First-principles data

According to rigid-ion Morse (force field), ordered MgSn0.5Si0.5O3 [R3, rhombohedral] has an average volume per atom of 10.3 Å^3/atom.
Experimentally, SnS (Pnma) has an electron affinity of 3.65 eV (single crystal, 300 K, XPS and IPES). According to DFT-PBE, the (010) surface plane of alpha-SnS (6.0 Å thin film) has a conduction band minimum below the vacuum level of 4.28 eV.
At the DFT-PBE level, the (110) surface plane of Li2PdAl [F-43m, cubic] (8.6 Å thin film) shows a work function of 3.92 eV.
According to HSE06@PBE, the (11-20) surface plane of LaYO3 [P3m1, trigonal] (5.7 Å thin film) has an ionisation energy of 5.01 eV.